Simulation summary

- Ni$_6$B$_5$ (C2/c), (111) facet, NM calculation: DFT (r2SCAN) surface energy σ 2.14 J m⁻²
- Ni$_5$Pd (Cmmm), (151) facet: DFT (r2SCAN) surface energy σ 2.10 J m⁻²
- Ca$_4$TiN$_4$ (P$\bar{1}$), (011) facet: DFT (r2SCAN) surface energy σ 1.17 J m⁻²
- Fe$_8$Ga (C2/m), (010) facet: DFT (r2SCAN) surface energy σ 2.34 J m⁻²